First-principles data

* Nb-Ru compound Nb3Ru (Pm-3n, No. 223): PET-MAD-S 1.6 (machine-learned potential) cell volume per atom 17.0 Å^3/atom
* ZnAl2SnN4 (Pm): GGA-PBEsol harmonic average of the effective mass of holes over crystal directions 0.494 m_e, Hill shear modulus 86.15 GPa, Young's modulus (Voigt–Reuss–Hill average) 221.3 GPa, ν (Hill average) 0.285, vL (polycrystal) 7.472 km s⁻¹
* Ti3Re4Si (titanium rhenium silicide) (Pmmm, No. 47): r²SCAN theoretical density 13.09 g/cm3, nearest-neighbor distance averaged over all atoms 2.621 Å, a-axis length 3.127 Å, b lattice parameter 4.302 Å, c 8.643 Å, mean distance between the titanium site and the 8 closest atoms 2.676 Å
* Li2CaAsP (I4mm, No. 107), fixed Li2BaAsP cell: GGA-PBEsol N(E) within ~0.2 eV of EF 0.160 states/eV per atom
* CsTlMg2Sb2 (P-3m1): r²SCAN harmonic average of the effective mass of holes over crystal directions 0.512 m_e
* CaNiSi2 (P63/mmc), +2% uniaxial strain along [0001]: HSE theoretical band-gap energy 0.00 eV
* Cs2CuSnTeSe3 (Cm, No. 8): optB88-vdW total magnetic moment per atom 0.00 Bohr magnetons per atom
* Be2Cd3S4Te (R3m, No. 160): PET-OMat-S (machine-learned potential) (remark: without LO-TO splitting) top zone-centre optical mode 587 1/cm